First-principles data

Crystal, Symmetry, System, Functional, Calculated largest E_g near the Fermi energy [eV], Calculated energy of the lowest unoccupied state relative to the highest occupied state [eV], experiment
MgZnO2, R-3m, "Cu substituting for Zn, 1 in 7", DFT (LDA), 1.766, 0.000, "Mg0.5Zn0.5O (alloy): band gap 4.5 eV (film, metastable solid solution)"
Pb2ZrTiO6, P4mm, "V substituting for Ti, 1 in 4", DFT-PBEsol, 1.063, 0.440, -